First-principles data

Compound  Case  Method  Remark  E_seg,min (from a substitutional site in bulk RhAl, negative if bound) [eV]
substitutional Rh on the Al site at the Σ3 (111)[1-10] symmetric tilt grain boundary of CsCl-type RhAl  one antisite atom per 0.61 nm²  PBEsol  not checked against measurements  -0.40